First-principles data

Within r2SCAN with HSE06 band edges, Sr on Ti's site in SrTiO3 (P4mm) (in the growth that favours it most) (remark: further charges may be stable; By its imaginary polar vibration the perfect crystal would distort at 0 K, and these numbers are for the undistorted form) is found to have an E$_{form}$ at the VBM (q = -1) of 6.08 eV and an E$_{form}$ at the VBM (q = -2) of 6.70 eV. The (010) surface of RbEr2Cu3S5 (Cmcm) (ending in RbS2 over 2 Cu, from the bulk band edges) was studied in r2SCAN (remark: 4f levels left out), where its valence band maximum below the vacuum level equals 4.3 eV. Within DD-RSH-CAM, C on O's site in α-PbO (P4/nmm) (remark: further charges may be stable) is found to have a (4+/3+) transition level above the valence band of 0.49 eV, a (4+/3+) transition level below the conduction band of 1.88 eV, a (3+/2+) triple donor level above the valence band of 1.19 eV, a (3+/2+) triple donor level below the conduction band of 1.18 eV, a (2+/-) transition level above the valence band of 1.64 eV and a (2+/-) transition level below the conduction band of 0.73 eV. Within HSE06, a calcium vacancy ($\mathrm{V_{Ca}}$) in nordenskiöldine (B$_2$CaO$_6$Sn) (remark: further charges may be stable) is found to have a (3+/-) transition level above the valence band of 1.19 eV, a (3+/-) transition level below the conduction band of 4.69 eV, a (-/2-) double acceptor level above the valence band of 1.37 eV and a (-/2-) double acceptor level below the conduction band of 4.51 eV. Within HSE06, a substitutional boron atom adjacent to a substitutional nitrogen atom ($\mathrm{B_{C}}$–$\mathrm{N_{C}}$) in cubic diamond (C) (remark: shallow levels aren't counted) is found to have a most positive stable charge state of 0 e and a minimum stable charge of -1 e. The (001) surface of Cu2TiS4 (Imma) (ending in Cu over 2 S) was studied in r2SCAN, where its WF equals 5.8 eV. Within r2SCAN+rVV10 with HSE06 band edges, N on S's site in Ag2Al2Te3S (C2) is found to have an acceptor ionization energy (0/-) of 0.07 eV and a (0/-) acceptor level below the conduction band of 2.09 eV. A molybdenum vacancy ($\mathrm{V_{Mo}}$) in wolframite-type MgMoO$_4$ (growth conditions most conducive to defect formation) was studied in r2SCAN with HSE06 band edges, where its E$_{form}$ at the VBM (q = +4) equals 4.30 eV, its E$_{form}$ at the VBM (q = +3) equals 4.47 eV, its E$_{form}$ at the VBM (q = +2) equals 5.01 eV, its E$_{form}$ at the VBM (q = +1) equals 5.56 eV, its E$_{form}$ at the VBM (q = -1) equals 9.67 eV and its E$_{form}$ at the VBM (q = -2) equals 12.47 eV. Within r2SCAN with HSE06 band edges, a substitutional carbon impurity at the nitrogen site ($\mathrm{C_{N}}$) in NOS$_2$Y$_3$ (C2/m) is found to have an acceptor ionization energy (0/-) of 1.86 eV and a (0/-) acceptor level below the conduction band of 1.38 eV. Within HSE06, AgInSTe(11$\bar{1}$) surface (Cc) (Ag termination above S, from the bulk band edges) is found to have an electron affinity of 4.8 eV. Within HSE06, the (31-2) surface of SbS2 (C2/m) (ending in S over S, S and SbS, from the bulk band edges) is found to have a valence band maximum below the vacuum level of 5.5 eV. CTa$_2$Zr(010) surface (Cmmm) (Ta termination above ZrC) was studied in r2SCAN, where its perpendicular relaxation of the outermost tantalum atoms away from the slab's central plane equals -0.10 Å.